First-principles data

Task: estimate the r²SCAN+SOC result for the Cd_Mg defect in Mg3Co4Si4 in I-43m (1/12 substitution).
Answer: density of states within about 0.4 eV of the Fermi level 0.403 states/eV per atom

Q: What does evGW0@r²SCAN give for the neutral Se_Te defect in ordered Mg0.5Zn0.5Se0.5Te0.5 in R3m (supercell of 28 atoms)?
A: The calculated widest gap near the Fermi level is 1.965 eV and the calculated gap between filled and empty levels is 1.965 eV.

Task: estimate the MACE-MPA-0 (machine-learned potential) result for the neutral Sb_Te defect (site 2 of 3) in Sc5SbTe5 in P-1 (33-atom supercell, referenced to the pure elements).
Answer: formation energy 0.74 eV

Task: estimate the TM result for Pu2Pt2In in P4/mbm (remark: not the ground state).
Answer: magnetic moment 2.05 μB per atom

Q: What does DFT (PBEsol) give for Sc6RuCo in I4/mmm?
A: The volume is 19.8 Å³ per atom.

Q: What does hybrid DFT (HSE06) give for the (1 0 1) HfPd4Zn5 surface in P4/mmm (thickness t = 12.1 Å)?
A: The calculated band gap is 0.00 eV.

Task: estimate the DFT (PBEsol) result for PbSn3Te2Se2 in Cmmm.
Answer: density 6.883 g/cm³, mean distance to the nearest neighbour 3.068 Å, lattice constant a 8.749 Å, lattice constant b 12.33 Å, lattice constant c 4.367 Å and mean distance from Te to its 6 nearest neighbours 3.088 Å

Q: What does hybrid DFT (HSE06) give for Sb substituting for P (next to 3 Al and 1 In) in InAl5N3P3 in P3m1 (1 in 12)?
A: The density of states within about 0.4 eV of the Fermi level is 0.054 states/eV per atom.

Q: What does revTPSS give for the (1 0 0) Si surface in P21/m (film thickness: 14.2 Å, termination: H)?
A: The calculated band gap is 0.83 eV.
When bulk Si (phase not stated) is measured, the band gap is 1.17 eV (indirect, X valley).

Q: What does PET-OMat-S (machine-learned potential) give for Ag12CuAu in Cmmm?
A: The volume is 17.4 Å³ per atom.

Task: estimate the r²SCAN+SOC result for the neutral Va_Sc defect in ScSnO2 in R-3m (28-atom supercell, referenced to the pure elements) (remark: doubtful: it includes the strain energy of another functional's geometry).
Answer: formation energy 8.61 eV

Q: What does BEEF-vdW give for the Li_Ge defect in L12 Ni3Ge (1/8 substitution)?
A: The density of states within about 0.4 eV of the Fermi level is 0.857 states/eV per atom, the spin polarisation near the Fermi level is -12.17 %, the net spin moment of the cell is 2.272 μB and the largest spin moment on one atom is 0.119 μB.

Task: estimate the HISS+SOC result for the (11-20) Ti2SnO6 surface in P-31m (thickness t = 10.0 Å).
Answer: calculated smallest direct gap 4.824 eV

Task: estimate the hybrid DFT (HSE06) result for the (1 0 0) Cs3TaO4 surface in I-42m (thickness t = 12.2 Å).
Answer: surface energy 0.23 J/m²

Task: estimate the SevenNet-l3i5 (machine-learned potential) result for TiRu2Ni3Al4 in P4mm.
Answer: lowest optical phonon at the zone centre (negative if imaginary) 67.04 cm⁻¹

Task: estimate the DFT (r2SCAN) result for TaNb6Ru7 in C2/m.
Answer: density of states within about 0.4 eV of the Fermi level 0.471 states/eV per atom

Q: What does hybrid DFT (HSE06) give for the neutral Y_Pt defect (5-fold site) in Y2Pt3AgGe4 in P-4m2 (30-atom supercell, referenced to the pure elements) (remark: doubtful: it includes the strain energy of another functional's geometry)?
A: The formation energy is 3.31 eV.

Task: estimate the r²SCAN+rVV10 result for the neutral Va_Mn defect (4-fold site) in cubic quadruple perovskite Mn7CdO12 (supercell of 40 atoms).
Answer: density of states within about 0.4 eV of the Fermi level 0.172 states/eV per atom, spin polarisation near the Fermi level 99.94 %, net spin moment of the cell 47 μB and largest spin moment on one atom 3.574 μB

Task: estimate the rev-vdW-DF2 result for the (1 0 0) LaNbMnGe2 surface in I-4m2 (thickness t = 8.1 Å) (remark: doubtful: it includes the strain energy of another functional's geometry).
Answer: surface energy 1.80 J/m²

Task: estimate the hybrid DFT (HSE06) result for the neutral Va_As defect (next to 3 Ga and 1 In) in In5Ga2P5As2 in Cm (supercell of 42 atoms) (remark: doubtful).
Answer: net spin moment of the cell 0.000 μB and largest spin moment on one atom 0.000 μB

Q: What does vdW-DF-cx give for the C_N defect (site 7 of 7) in Ga4Al3N7 in R3m (C doping level: 14.3%)?
A: The calculated gap between filled and empty levels is 0.000 eV.

Task: estimate the hybrid DFT (HSE06) result for the (11-20) surface of Au2CuSn3 in P6322 (7.4 Å film).
Answer: work function 4.28 eV

Q: What does DFT (PBEsol) give for ordered In0.8Ga0.2As0.2Sb0.8 in R3m?
A: The bulk modulus is 46 GPa.

Q: What does hybrid DFT (HSE06) give for Ta2Mn3Ni in P63/mmc?
A: The calculated band gap is 0.00 eV.

Q: What does SG4 give for the Cd_As defect in Cu3AsSe4 in I-42m (1/4 substitution)?
A: The density of states within about 0.4 eV of the Fermi level is 0.473 states/eV per atom.

Task: estimate the DFT (r2SCAN) result for Ru3PtZn in C2/c.
Answer: mean distance from Ru to its 12 nearest neighbours 2.695 Å

Q: What does TM give for the neutral Va_Cu defect (4-fold site) in Sr2AgCu3Sb4 in P-4m2 (supercell of 30 atoms)?
A: The density of states within about 0.4 eV of the Fermi level is 0.361 states/eV per atom.

Q: What does vdW-DF give for Cu substituting for Ni in V7Ni in Im-3m (1 in 4)?
A: The density of states within about 0.4 eV of the Fermi level is 1.384 states/eV per atom.

Q: What does hybrid DFT (HSE06) give for the neutral Va_Cu defect in a sheet of Cu2SnCl6 (36-atom supercell, referenced to the pure elements) (remark: doubtful: it includes the strain energy of another functional's geometry)?
A: The formation energy is 1.06 eV.

Q: What does DFT (r2SCAN) give for the neutral Va_K defect in K2AgCoH6 in P-3m1 (supercell of 30 atoms)?
A: The mean outward shift of the defect site's first shell of neighbours is 0.140 Å and the largest shift of a host atom is 0.260 Å.

Task: estimate the hybrid DFT (HSE06) result for the (1 0 0) Sr2Cu2ZnO2Se2 surface in I4/mmm (thickness t = 8.1 Å).
Answer: surface energy 0.79 J/m²

Task: estimate the DFT-LDA result for BiSb5Se6Te3 in Cm.
Answer: electron effective mass 0.12 electron masses